DFT results

At the DFT-r2SCAN level, O6TiV3 (R3, rhombohedral) (remark: without LO-TO splitting) shows a highest-frequency Γ mode without LO–TO splitting of 577 1/cm.

According to SOGGA11, AsCuPd (P4/nmm, tetragonal) has an E_form of -0.22 eV per atom.

According to MGGAC, C3TaV2W3 (P3m1, trigonal) (cell parameters taken from TaNb2W3C3) has a calculated VBM–CBM gap of 0.00 eV.

According to DFT-PBEsol, BSi2Ti6 (P-62m, hexagonal) has an average DOS within approximately ±0.2 eV of the Fermi level of 0.726 states/eV per atom.

According to DFT (LDA), Mo3B4 (Immm) has an average DOS within approximately ±0.2 eV of the Fermi level of 0.443 states/eV per atom.

According to DFT-r2SCAN, Mn3Mo (Immm, orthorhombic) (remark: doubtful) has a lowest zone-centre optic mode frequency (negative when imaginary) of 134.7 1/cm.

According to PET-OMAD-S (machine-learned potential), Ge5Si3 (R3m, rhombohedral) (+2.4% [11-20] uniaxial strain, lateral dimensions fixed) (remark: without LO-TO splitting) has a highest-frequency Γ mode without LO–TO splitting of 388 1/cm.

At the optPBE-vdW level, IrSi2Ti (Pmc21, orthorhombic) shows an average DOS within approximately ±0.2 eV of the Fermi level of 0.633 states/eV per atom.